Simulation summary

With DFT-r2SCAN, we obtain for Y₃BiS₆ (P2₁, #4) an energy of formation of -1.9 eV/atom.
Calculations on LiMgNbO4 (P4322) with DFT-r2SCAN yield an energy of formation of -2.8 eV/atom.
Calculations on Mg₂Cd₂Te₃Se (Cm, #8) with r2SCAN+rVV10 yield an energy of formation of -0.8 eV/atom.
Calculations on Y₅Pd₂Te₂ (Cmce, #64) with DFT-r2SCAN yield an energy of formation of -1.1 eV/atom.